Calculated properties

PBEsol gives Sb substituting for Sn (next to 3 Si and 1 Sn) in Sn5Ge7Si4 in P3m1 (1 in 15) a ΔE_sub of 0.7 eV.